{"compound": "Sc segregated at the Σ5 (210)[001] symmetric tilt grain boundary in fcc Rh", "system": "Rh-site substitution at the loosest site, GB area per solute 0.81 nm²", "method": "r²SCAN", "remark": "this method missed its lab check", "energy of the segregated solute minus that of the solute on a substitutional site in bulk Rh [eV]": -0.55}